formula  case  theory  remark  result
a-In-Ga-O (cation ratio In:Ga = 1:1)  O atom (of a hydroxyl; neighbours In at 2.16 Å (which has 5 O), In at 2.36 Å (6 O); H at 0.976 Å; 0.98 Å from the defect) at interstitial H (charge +1; as a hydroxyl; nearest metals In at 2.6 Å, In at 2.6 Å, In at 3.0 Å, In at 3.4 Å and In at 3.4 Å)  r2SCAN  not checked against measurements; a learned potential made the glass; without the cell's charged background, about 0.2 eV higher per unit of positive charge; with the core hole its sign may differ  initial-state O 1s core-level binding energy shift relative to the O average in the defect-free film 0.64 eV; initial-state chemical shift of the O 1s XPS binding energy from the same atom's defect-free value 1.06 eV
amorphous Ga-Zn oxide (Ga:Zn = 1:1)  O atom (bonded to 1 Ga and 3 Zn; 3.98 Å from the defect) at an O vacancy (charge 0; the missing O was bonded to 1 Ga and 2 Zn; nearest metals Ga at 1.5 Å, Zn at 1.8 Å, Zn at 2.1 Å, Ga at 2.8 Å and Ga at 3.3 Å)  r2SCAN  not checked against measurements; a learned potential made the glass; with the core hole its sign may differ  initial-state O 1s core-level binding energy shift relative to the O average in the defect-free film -0.12 eV; initial-state chemical shift of the O 1s XPS binding energy from the same atom's defect-free value -0.04 eV
InGaZnO$_4$ (amorphous, low density, 4.75 g/cm³)  O atom (bonded to 2 In and 2 Zn; to 2 In and 1 Zn without the defect; 3.04 Å from the defect) at two interstitial H from a split H2 (charge 0; as one H on metal and a hydroxyl; the metals nearest to either H are Zn at 1.6 Å, Ga at 2.5 Å, Zn at 2.5 Å, Ga at 3.2 Å and In at 3.7 Å)  r2SCAN  not checked against measurements; a learned potential made the glass; with the core hole its sign may differ  initial-state O 1s core-level binding energy shift relative to the O average in the defect-free film -0.11 eV; initial-state chemical shift of the O 1s XPS binding energy from the same atom's defect-free value 0.07 eV
amorphous Ga-Zn oxide (Ga:Zn = 1:5)  O atom (neighbours Zn at 1.84 Å (which has 4 O), Zn at 1.98 Å (4 O), Zn at 1.99 Å (4 O), Zn at 2.09 Å (4 O)), defect-free, quenched sample 5  r2SCAN  not checked against measurements; a learned potential made the glass  initial-state O 1s core-level binding energy shift relative to the O average in the defect-free film -0.05 eV
amorphous In-Ga-Zn oxide (In:Ga:Zn = 4:2:3)  O atom (bonded to 3 In; to 3 In and 1 Zn without the defect; 2.91 Å from the defect) at interstitial H (charge -1; as a hydroxyl; nearest metals Zn at 2.4 Å, In at 2.7 Å, In at 2.8 Å, In at 2.8 Å and Ga at 3.4 Å)  r2SCAN  not checked against measurements; a learned potential made the glass; it may ionize in a larger cell; metals trap two of the electrons, and in HSE06 such forms are almost never as stable as charge +1; includes a lasting rearrangement of the glass; without the cell's charged background, about 0.2 eV higher per unit of positive charge; with the core hole its sign may differ  initial-state O 1s core-level binding energy shift relative to the O average in the defect-free film -0.11 eV; initial-state chemical shift of the O 1s XPS binding energy from the same atom's defect-free value -0.44 eV
amorphous Ga-Zn oxide (Ga:Zn = 5:1)  O atom (bonded to 3 Ga; 2.87 Å from the defect) at an O vacancy holding one H (charge -1; as H on metal; the missing O was bonded to 2 Ga and 2 Zn; nearest metals Zn at 1.6 Å, Ga at 1.8 Å, Ga at 2.1 Å, Zn at 2.2 Å and Ga at 3.2 Å)  r2SCAN  not checked against measurements; a learned potential made the glass; metals trap two of the electrons; without the cell's charged background, about 0.2 eV higher per unit of positive charge; with the core hole its sign may differ  initial-state O 1s core-level binding energy shift relative to the O average in the defect-free film 0.55 eV; initial-state chemical shift of the O 1s XPS binding energy from the same atom's defect-free value 0.08 eV
amorphous 3:2:1 indium-gallium-zinc oxide  O atom (bonded to 2 Ga and 1 Zn; 3.72 Å from the defect) at an O vacancy (charge 0; the missing O was bonded to 1 In, 1 Ga and 2 Zn; nearest metals Ga at 1.7 Å, Zn at 2.0 Å, In at 2.4 Å, Zn at 2.5 Å and Ga at 3.2 Å)  r2SCAN  not checked against measurements; a learned potential made the glass; with the core hole its sign may differ  initial-state O 1s core-level binding energy shift relative to the O average in the defect-free film 0.03 eV; initial-state chemical shift of the O 1s XPS binding energy from the same atom's defect-free value -0.03 eV
amorphous 1:2:1 indium-gallium-zinc oxide  O atom (bonded to 1 In and 2 Ga; 3.48 Å from the defect) at an O vacancy holding two H (charge 0; as two H on metals; the missing O was bonded to 2 Ga and 1 Zn; nearest metals Zn at 1.7 Å, Ga at 1.9 Å, Ga at 2.1 Å, Ga at 3.1 Å and Zn at 3.3 Å)  r2SCAN  not checked against measurements; a learned potential made the glass; with the core hole its sign may differ  initial-state O 1s core-level binding energy shift relative to the O average in the defect-free film -0.15 eV; initial-state chemical shift of the O 1s XPS binding energy from the same atom's defect-free value -0.07 eV
amorphous Ga2O3  O atom (bonded to 3 Ga; 3.48 Å from the defect) at interstitial H (charge +1; as a hydroxyl; nearest metals Ga at 2.4 Å, Ga at 2.4 Å, Ga at 2.5 Å, Ga at 2.5 Å and Ga at 2.6 Å)  r2SCAN  not checked against measurements; a learned potential made the glass; without the cell's charged background, about 0.2 eV higher per unit of positive charge; with the core hole its sign may differ  initial-state O 1s core-level binding energy shift relative to the O average in the defect-free film 0.56 eV; initial-state chemical shift of the O 1s XPS binding energy from the same atom's defect-free value 0.09 eV
a-In-Zn-O (cation ratio In:Zn = 1:1)  O atom (neighbours Zn at 2.11 Å (which has 4 O), In at 2.14 Å (6 O), In at 2.23 Å (5 O), In at 2.26 Å (5 O)), defect-free quenched configuration #7  r2SCAN  not checked against measurements; a learned potential made the glass  initial-state O 1s core-level binding energy shift relative to the O average in the defect-free film 0.43 eV
a-In-Ga-O (cation ratio In:Ga = 1:5)  O atom (of a hydroxyl; neighbours Ga at 1.85 Å (which has 4 O), In at 2.12 Å (6 O); H at 1.019 Å; 1.02 Å from the defect) at interstitial H (charge +1; as a hydroxyl; nearest metals Ga at 2.4 Å, Ga at 2.5 Å, In at 2.5 Å, Ga at 2.7 Å and Ga at 3.3 Å)  r2SCAN  not checked against measurements; a learned potential made the glass; without the cell's charged background, about 0.2 eV higher per unit of positive charge; with the core hole its sign may differ  initial-state O 1s core-level binding energy shift relative to the O average in the defect-free film 0.22 eV; initial-state chemical shift of the O 1s XPS binding energy from the same atom's defect-free value 0.50 eV
a-Ga-Zn-O (cation ratio Ga:Zn = 2:1)  O vacancy holding two H (charge +2)  r2SCAN  not checked against measurements; a learned potential made the glass; without the cell's charged background, about 0.2 eV higher per unit of positive charge; with the core hole its sign may differ; some sites include a lasting rearrangement of the glass  mean of 8 per-site averages of the initial-state O 1s XPS binding energy shift for non-hydroxyl oxygen within 4 Å of the defect, with respect to the same atoms in its absence 0.15 eV; ΔBE(O 1s) (initial state, with defect minus without for the same atoms, mean over non-OH O at r ≤ 4 Å from the defect, min over 8 sites) 0.00 eV; highest of 8 per-site averages of the initial-state O 1s XPS binding energy shift for non-hydroxyl oxygen within 4 Å of the defect, with respect to the same atoms in its absence 0.34 eV
a-In-Ga-O (cation ratio In:Ga = 1:2)  O atom (bonded to 1 In and 2 Ga; 3.92 Å from the defect) at an O vacancy holding two H (charge 0; as two H on metals; the missing O was bonded to 2 In and 1 Ga; nearest metals Ga at 1.9 Å, Ga at 2.7 Å, In at 2.9 Å, Ga at 3.2 Å and In at 3.3 Å)  r2SCAN  not checked against measurements; a learned potential made the glass; with the core hole its sign may differ  initial-state O 1s core-level binding energy shift relative to the O average in the defect-free film 0.17 eV; initial-state chemical shift of the O 1s XPS binding energy from the same atom's defect-free value -0.17 eV
amorphous 10:1:1 indium-gallium-zinc oxide  O atom (bonded to 2 In and 1 Zn; 3.24 Å from the defect) at an O vacancy holding one H (charge -1; as H on metal; the missing O was bonded to 4 In; nearest metals In at 2.0 Å, In at 2.0 Å, In at 2.5 Å, In at 2.5 Å and Zn at 3.4 Å)  r2SCAN  not checked against measurements; a learned potential made the glass; it may ionize in a larger cell; metals trap two of the electrons, and in HSE06 such forms are almost never as stable as charge +1; without the cell's charged background, about 0.2 eV higher per unit of positive charge; with the core hole its sign may differ  initial-state O 1s core-level binding energy shift relative to the O average in the defect-free film -0.46 eV; initial-state chemical shift of the O 1s XPS binding energy from the same atom's defect-free value 0.01 eV
amorphous In-Ga-Zn oxide (In:Ga:Zn = 1:3:6)  O atom (bonded to 1 In, 2 Ga and 1 Zn; 2.86 Å from the defect) at interstitial H (charge -1; as a hydroxyl; nearest metals Ga at 2.5 Å, Zn at 2.7 Å, Ga at 2.8 Å, Zn at 2.9 Å and In at 2.9 Å)  r2SCAN  not checked against measurements; a learned potential made the glass; metals trap two of the electrons, and in HSE06 such forms are almost never as stable as charge +1; includes a lasting rearrangement of the glass; without the cell's charged background, about 0.2 eV higher per unit of positive charge; with the core hole its sign may differ  initial-state O 1s core-level binding energy shift relative to the O average in the defect-free film 0.27 eV; initial-state chemical shift of the O 1s XPS binding energy from the same atom's defect-free value -0.17 eV
amorphous In-Zn oxide (In:Zn = 1:3)  O atom (bonded to 1 In and 3 Zn; 3.58 Å from the defect) at an O vacancy holding two H (charge 0; as two H on metals; the missing O was bonded to 3 In and 1 Zn; nearest metals In at 1.7 Å, Zn at 2.3 Å, In at 2.4 Å, In at 2.7 Å and In at 3.6 Å)  r2SCAN  not checked against measurements; a learned potential made the glass; with the core hole its sign may differ  initial-state O 1s core-level binding energy shift relative to the O average in the defect-free film -0.24 eV; initial-state chemical shift of the O 1s XPS binding energy from the same atom's defect-free value -0.05 eV